Computed values

* rhombohedral Ta2BSe2 in R-3m: r2SCAN+rVV10 E_f -0.78 eV atom⁻¹
* tetragonal NO2I in P4bm: r2SCAN+D4 E_f -0.03 eV atom⁻¹
* Ac4NiMn2PdO12 in R-3: r2SCAN+U E_f -2.73 eV atom⁻¹
* orthorhombic ZnThSnBr8 in P222: optB86b-vdW E_f -1.19 eV atom⁻¹
* triclinic Cs2C7N10 in P1: r2SCAN+rVV10 E_f -0.15 eV atom⁻¹
* Na2TiO3 in Cmcm: r2SCAN E_f -2.62 eV atom⁻¹ [measured: Na2TiO3 (phase not stated): formation enthalpy -1591.2 kJ/mol (298 K)]
* NaLi3Mg(CO3)3 in Pm: HSE06 E_f -1.95 eV atom⁻¹
* LaMgAg2 in Fm-3m: PBE E_f -0.28 eV atom⁻¹